orthorhombic YMnO2(BO3) in Pnna was studied in r²SCAN+U, where its volume equals 10.8 Å3/atom.
rhombohedral Ti4Mo2Mn7 in R-3m was studied in r2SCAN, where its E_f equals -0.09 eV atom⁻¹.